PBEsol gives a 2D form of Br7ClPd2Pt2 an energy of mixing from PdPtCl4 and PdPtBr4 as such sheets of 3.084 meV/atom.